Simulation summary

Crystal; Space group; Case; Method; Remark; Formation energy [eV]
Ti4CoBi2; C2/c; neutral Ti vacancy, 28-atom cell, from the pure elements; DFT (LDA); doubtful: it includes the strain energy of another functional's geometry; 2.2
AlInS₂; Pnma, orthorhombic; neutral missing Al atom (V_Al), 32-atom host supercell, chemical potentials taken from the elemental phases; rVV10; doubtful; 2.4
Cr₃Mo₂Ta₃N₄; P4mm, tetragonal; neutral missing Ta atom (V_Ta) (site 3 of 3), 48-atom host supercell, chemical potentials taken from the elemental phases; PET-OMat-S (machine-learned potential); -; 2.6
Mo₃V₁₃; Amm2, orthorhombic; neutral missing Mo atom (Va_Mo) (next to 3 Mo and 11 V), supercell of 32 atoms, under molybdenum-rich conditions; r2SCAN+rVV10; -; 3.2
Sn₃Ge₅Se₅Te₃; Pm, monoclinic; neutral missing Ge atom (V_Ge) (site 2 of 5), 32-atom host supercell, chemical potentials taken from the elemental phases; DFT-HSE06; doubtful: it includes the strain energy of another functional's geometry; 1.4
Zn₄CaSi₃; P4/mmm, tetragonal; neutral missing Ca atom (V_Ca), 32-atom host supercell, chemical potentials taken from the elemental phases; DFT-HSE06; doubtful: it includes the strain energy of another functional's geometry; 2.3
Sc2IrCo; P4/mmm; neutral Sc vacancy, 32-atom cell, from the pure elements; DFT-PBEsol; -; 4.2
CdZn3S3Te; R3m; neutral Cd-on-Zn antisite, 32-atom cell, from the pure elements; r2SCAN+SOC; doubtful: it includes the strain energy of another functional's geometry; 0.2
AuTi₄SbN₂; P6̄m2, hexagonal; neutral missing N atom (V_N), 32-atom host supercell, chemical potentials taken from the elemental phases; DFT-PBEsol; -; 4.1
Bi₄RhLa₂; P4̄m2, tetragonal; neutral native La interstitial (Laᵢ), 28-atom host supercell, chemical potentials taken from the elemental phases; BEEF-vdW; doubtful: it includes the strain energy of another functional's geometry; -0.4
RuPtO4; P21/c; neutral B interstitial, 24-atom cell, from the pure elements; DFT-HSE06; doubtful: it includes the strain energy of another functional's geometry; -1.5
HgCuAgGeSe₄; I4̄, tetragonal; neutral antisite Ag on the Ge sublattice (Ag_Ge), 32-atom host supercell, chemical potentials taken from the elemental phases; SG4; doubtful: it includes the strain energy of another functional's geometry; 1.6